Within r²SCAN, HfTiMn<sub>2</sub>Ir<sub>2</sub>Al<sub>2</sub> (space group P-4m2) is found to have a shear modulus of elasticity of 67.8 GPa, a Young's modulus of 179 GPa, a Poisson's ratio of 0.32, a D<sub>calc</sub> of 10.6 g/cm^3, a hydrostatic bulk modulus of 164 GPa and a universal anisotropy index A^U of 2.7.
ScPt<sub>2</sub>In (space group P4/mmm) was studied in r²SCAN, where its shortest Sc–Pt bond length equals 2.85 angstrom and its shortest Pt–In bond length equals 2.86 angstrom.
BaMg<sub>2</sub>Si<sub>2</sub> (space group I4/mmm) was studied in r²SCAN, where its mean atoms-in-molecules (AIM) basin volume for Ba equals 27.4 Å^3, its mean atoms-in-molecules (AIM) basin volume for Mg equals 7.5 Å^3 and its mean atoms-in-molecules (AIM) basin volume for Si equals 38.5 Å^3.
Ca<sub>2</sub>NiCuP<sub>2</sub> (space group P-6m2) was studied in r²SCAN, where its abs. cross section per particle volume (small sphere in water, 400–700 nm) equals 19 μm²/μm³ and its abs. cross section per particle volume (small sphere in water, 700–1350 nm) equals 10 μm²/μm³.
Within r²SCAN, Hf<sub>2</sub>ON<sub>2</sub> (space group P1) is found to have a shear modulus of elasticity of 108 GPa, a Young's modulus of 279 GPa, a Poisson's ratio of 0.29, a D<sub>calc</sub> of 10.5 g/cm^3, a hydrostatic bulk modulus of 225 GPa and a universal anisotropy index A^U of 0.03.
YBiMg<sub>2</sub>O<sub>6</sub> (space group R3) was studied in r2SCAN shifted to the HSE06 gap, where its refractive index in the long-wavelength limit equals 2.00, its electronic dielectric constant equals 4.02, its RI at 589 nm equals 2.08, its optical birefringence (λ → ∞) equals 0.066, its birefringence at a wavelength of 589 nm equals 0.074 and its Abbe value equals 17.
Sc<sub>4</sub>AgAl<sub>3</sub> (space group I4/mmm) was studied in r²SCAN, where its ε<sub>2</sub> at 3 eV excluding the intraband (Drude) term equals 12 and its ε<sub>2</sub> at 5 eV excluding the intraband (Drude) term equals 7.2.
Within r²SCAN, Na<sub>3</sub>LaPu<sub>2</sub>S<sub>6</sub> (space group C2/m) is found to have a total magnetic moment per atom of 0.83 μ_B/atom.